{"compound": "tetragonal Sc2Ti2CBi2(001) surface", "space_group": "I4/mmm", "system": "22.3 Å thick film", "method": "mBEEF", "remark": "doubtful: it includes the strain energy of another functional's geometry", "surface energy per unit area [J m⁻²]": 0.5}
{"compound": "trigonal CoIr2Ru3(10-10) surface", "space_group": "P-3m1", "system": "6.9 Å thick film", "method": "MACE-MPA-0 (machine-learned potential)", "surface energy per unit area [J m⁻²]": 2.7}
{"compound": "tetragonal ZnRh3Nb2(110) surface", "space_group": "P4/mmm", "system": "4.1 Å thick film", "method": "HSE", "remark": "doubtful: it includes the strain energy of another functional's geometry", "surface energy per unit area [J m⁻²]": 2.1}
{"compound": "hexagonal ZnLaAsN(11-20) surface", "space_group": "P6_3mc", "system": "8.0 Å thick film", "method": "LDA", "remark": "doubtful: it includes the strain energy of another functional's geometry", "surface energy per unit area [J m⁻²]": 0.9}
{"compound": "trigonal In2AuNiPd(11-20) surface", "space_group": "P3m1", "system": "4.4 Å thick film", "method": "r²SCAN", "surface energy per unit area [J m⁻²]": 0.9}
{"compound": "tetragonal Ga3Co4Ge(110) surface", "space_group": "P4/mmm", "system": "4.0 Å thick film", "method": "PET-OMat-S (machine-learned potential)", "surface energy per unit area [J m⁻²]": 1.2}
{"compound": "rhombohedral Ga3Rh4Sc(10-10) surface", "space_group": "R-3m", "system": "3.7 Å thick film", "method": "PET-OMat-S (machine-learned potential)", "surface energy per unit area [J m⁻²]": 1.7}
{"compound": "tetragonal ZnNb4Ti4(100) surface", "space_group": "I4/mmm", "system": "4.7 Å thick film", "method": "r²SCAN+rVV10", "surface energy per unit area [J m⁻²]": 2.3}
{"compound": "monoclinic Cu5Pd7(100) surface", "space_group": "C2/m", "system": "3.6 Å thick film", "method": "vdW-DF-cx", "remark": "doubtful: it includes the strain energy of another functional's geometry", "surface energy per unit area [J m⁻²]": 2.2}
{"compound": "trigonal PdCoSb2(10-10) surface", "space_group": "P-3m1", "system": "6.8 Å thick film", "method": "HSE", "remark": "doubtful: it includes the strain energy of another functional's geometry", "surface energy per unit area [J m⁻²]": 1.0}
{"compound": "rhombohedral SnMnTl2Cl6(10-10) surface", "space_group": "R-3", "system": "8.6 Å thick film", "method": "GGA-PBEsol", "remark": "not the ground state", "surface energy per unit area [J m⁻²]": 0.1}
{"compound": "rhombohedral AlInO3(11-20) surface", "space_group": "R3c", "system": "7.7 Å thick film", "method": "PBEsol+D3(BJ)", "remark": "doubtful: it includes the strain energy of another functional's geometry", "surface energy per unit area [J m⁻²]": 2.0}